2H-MoTe2 (space group P63/mmc) with Ru replacing 4.17% of the Mo atoms (5.4×10²⁰ cm⁻³), bulk layered crystal, periodic neutral dopants, undoped r2SCAN+rVV10 lattice, site symmetry mm2, no SOC; LAK on r2SCAN+rVV10 geometries (remark: not checked against measurements; another form is close in energy, and other methods may prefer it; other states lie between the host-like edges); calculated change in the band gap on doping (between the host-like band edges) 0.068 eV
heavily doped ZnSe (F-43m) with 3.12% substitution of Zn by Li ([Li] = 6.9×10²⁰ cm⁻³), periodic neutral impurities, r2SCAN lattice of the undoped host, spin-orbit coupling neglected; TASK on r2SCAN geometries (remark: the same calculation in HSE06 missed its lab check); calculated change in the band gap on doping (between the host-like band edges) 0.057 eV
2H-CdS (P6₃mc) with Ga substituting for 1.39% of the Cd, 2.8×10²⁰ cm⁻³, periodic doping, neutral charge state, lattice vectors held at pristine r2SCAN+rVV10 values, SOC off; TASK on r2SCAN geometries (remark: the same calculation in HSE06 missed its lab check); calculated change in the band gap on doping (between the host-like band edges) -0.061 eV
Cl-substituted cubic SrTiO3 (Pm-3m) ([Cl] = 1.0×10²¹ cm⁻³, 2.08% of O sites), periodic neutral impurities, r2SCAN lattice of the undoped host, spin-orbit coupling neglected; TASK on r2SCAN geometries (remark: the same calculation in HSE06 missed its lab check; forms that distort the whole host were lower); calculated change in the band gap on doping (between the host-like band edges) 0.121 eV